Calculated properties

## Ti2AlN [P63/mmc], F at a vacancy trap on the N sublattice, nearest neighbors of F: 6 Ti
DFT-r2SCAN results
shortest F-Ti interatomic distance: 2.21 angstrom
distance from F to the nearest ideal N lattice site (vacant): 0.00 angstrom